Fe7Pt (space group Im-3m) / MACE-MPA-0 (machine-learned potential) / polycrystalline longitudinal sound velocity 5.705 km s⁻¹ / transverse elastic wave velocity in the polycrystal 2.879 km s⁻¹ / Debye temperature from elastic constants 413.6 K
Pd6Si2Ge (space group P3) / PW91 (remark: doubtful: it includes the strain energy of another functional's geometry) / enthalpy of formation -0.59 eV atom⁻¹
YN (space group Fm-3m), on the lattice of ScN / PET-MAD-S 1.6 (machine-learned potential) / bulk modulus K 408 GPa
PtCu6 (space group R-3m), -1% (0001) biaxial strain / r2SCAN / lattice parameter a 2.590 Å / lattice parameter c 43.84 Å / density 11.27 g/cc / mean NN distance 2.528 Å / minimum first-shell distance around Pt 2.590 Å / longest Pt bond length in the first coordination shell 2.685 Å
orthorhombic PtSi (space group Pnma) / PET-OMAD-S (machine-learned potential) (remark: without LO-TO splitting) / maximum zone-center phonon frequency (no LO-TO splitting) 415 1/cm
GaAl2PAs2 (space group P3m1), +2.25% biaxial strain in the (0001) plane / revPBE+D3(BJ) / calculated smallest direct gap 0.808 eV
Na (space group Im-3m) / PBE / bulk modulus K 8 GPa [lab value: bulk modulus 6.8 GPa (bcc, 298 K)]
cuprite Cu2O, (001)-plane biaxial strain: +1.5%, cell clamped out of plane / PET-OMat-S (machine-learned potential) / total energy per atom referenced to zero strain 3.675 meV/atom / ⟨σ∥⟩ (tension positive) 3.011 GPa